Relaxed structures from a DFT study of Ni at the coincidence interface of Mo(110) with N-terminated wurtzite AlN(000-1)

They can include metastable forms and reference structures, such as a clean host or a free molecule. Learned potentials proposed many of the starting structures, and made any amorphous part.

A slab (Al40Mo72N40Ni, net moment 6.3 μB), relaxed in r2SCAN with the first 32 atoms held:
153
Lattice="-2.7286 7.7175 0 -10.9142 0 0 0 0 34.56" pbc="T T F"
N -8.164 2.907 13.831
N -2.707 2.907 13.831
N -10.884 4.419 13.782
N -5.427 4.419 13.782
N -8.126 5.993 13.817
N -2.669 5.993 13.817
N -10.852 7.528 13.809
N -5.396 7.528 13.809
N -10.875 1.337 13.861
N -5.418 1.337 13.861
Al -9.093 4.477 14.441
Al -3.636 4.477 14.441
Al -11.752 5.965 14.443
Al -6.295 5.965 14.443
Al -9.059 1.349 14.467
Al -3.602 1.349 14.467
Al -11.819 2.879 14.457
Al -6.362 2.879 14.457
Al -9.062 7.506 14.5
Al -3.604 7.506 14.5
Mo -10.664 1.088 16.959
Mo -5.207 1.088 16.959
Mo -9.786 6.134 17.048
Mo -4.329 6.134 17.048
Mo -7.94 1.014 17.072
Mo -2.483 1.014 17.072
Mo -8.805 3.602 17.067
Mo -3.348 3.602 17.067
Mo -11.526 3.683 17.09
Mo -6.069 3.683 17.09
Mo -12.526 6.201 17.091
Mo -7.07 6.201 17.091
N -11.808 2.897 6.504
N -6.351 2.896 6.503
N -9.079 7.529 6.501
N -3.622 7.529 6.5
N -9.083 1.353 6.619
N -3.626 1.353 6.619
N -9.078 4.442 6.627
N -3.621 4.442 6.627
N -11.805 5.981 6.627
N -6.347 5.981 6.627
Al -10.947 1.354 6.899
Al -5.49 1.354 6.898
Al -8.089 2.896 6.955
Al -2.632 2.896 6.956
Al -10.915 4.377 6.963
Al -5.458 4.377 6.963
Al -8.185 6.047 6.956
Al -2.728 6.047 6.956
Al -10.817 7.528 6.954
Al -5.359 7.528 6.954
N -10.861 1.353 8.888
N -5.403 1.353 8.888
N -8.158 2.894 8.901
N -2.702 2.893 8.902
N -10.864 4.452 8.907
N -5.407 4.452 8.907
N -8.134 5.968 8.897
N -2.677 5.968 8.897
N -10.886 7.531 8.9
N -5.429 7.531 8.9
Al -9.081 1.353 9.441
Al -3.624 1.353 9.441
Al -11.793 2.887 9.399
Al -6.336 2.887 9.399
Al -9.064 4.439 9.443
Al -3.607 4.439 9.443
Al -11.794 5.987 9.441
Al -6.337 5.987 9.441
Al -9.06 7.532 9.393
Al -3.603 7.531 9.394
N -11.809 2.884 11.345
N -6.352 2.884 11.345
N -9.069 7.527 11.333
N -3.612 7.527 11.333
N -9.077 1.354 11.368
N -3.62 1.354 11.368
N -9.072 4.445 11.358
N -3.615 4.445 11.358
N -11.799 5.987 11.354
N -6.342 5.987 11.354
Al -10.883 1.344 11.901
Al -5.426 1.344 11.902
Al -8.156 2.901 11.903
Al -2.699 2.901 11.903
Al -10.887 4.431 11.88
Al -5.429 4.431 11.881
Al -8.147 5.992 11.896
Al -2.69 5.992 11.896
Al -10.867 7.529 11.894
Al -5.41 7.529 11.894
Mo -9.751 2.329 19.231
Mo -7.004 2.327 19.227
Mo -4.294 2.328 19.23
Mo -1.548 2.325 19.226
Mo -7.94 4.907 19.245
Mo -2.481 4.907 19.246
Mo -11.582 7.49 19.215
Mo -8.841 7.492 19.231
Mo -6.126 7.487 19.215
Mo -3.383 7.492 19.231
Mo -10.652 4.918 19.253
Mo -5.193 4.918 19.253
Mo -10.658 1.049 21.464
Mo -5.201 1.049 21.46
Mo -7.932 1.05 21.462
Mo -2.471 1.053 21.462
Mo -11.568 3.623 21.468
Mo -8.838 3.618 21.464
Mo -6.112 3.622 21.464
Mo -3.38 3.617 21.465
Mo -12.481 6.198 21.468
Mo -9.754 6.201 21.464
Mo -7.022 6.198 21.465
Mo -4.296 6.201 21.463
Mo -9.749 2.339 23.695
Mo -7.017 2.334 23.694
Mo -4.289 2.337 23.697
Mo -1.561 2.334 23.7
Mo -10.664 4.91 23.697
Mo -7.935 4.912 23.698
Mo -5.199 4.908 23.7
Mo -2.469 4.91 23.696
Mo -11.571 7.485 23.701
Mo -8.843 7.485 23.695
Mo -6.115 7.485 23.695
Mo -3.384 7.483 23.694
Mo -2.468 1.046 25.94
Mo -10.66 1.052 25.95
Mo -7.935 1.056 25.941
Mo -5.203 1.051 25.944
Mo -11.565 3.628 25.943
Mo -8.829 3.644 25.91
Mo -6.112 3.62 25.932
Mo -3.373 3.61 25.938
Mo -12.483 6.193 25.943
Mo -9.759 6.208 25.938
Mo -7.022 6.2 25.931
Mo -4.303 6.175 25.91
Mo -7.929 4.916 28.049
Mo -5.204 4.904 28.048
Mo -7.026 2.344 28.068
Mo -4.27 2.331 28.063
Mo -1.54 2.319 28.118
Mo -9.707 2.391 28.088
Mo -10.665 4.92 28.07
Mo -2.466 4.899 28.07
Mo -3.426 7.43 28.087
Mo -11.592 7.5 28.118
Mo -8.863 7.489 28.064
Mo -6.106 7.476 28.067
Ni -10.658 1.05 29.811
